Simulation summary

At the B3LYP-D4/C-PCM level, transition state 2 for aqueous-phase rupture of the In–As bond by H₂O in an In(OH)2(H2O)-AsH2 cluster representing InAs (4 further explicit waters, in pure water, hydrolysis; at this point: In-As breaks) shows an internuclear distance of the scissile In–As bond to the leaving group of 3.515 Å and a modulus of the imaginary frequency ω_i of 41 cm⁻¹.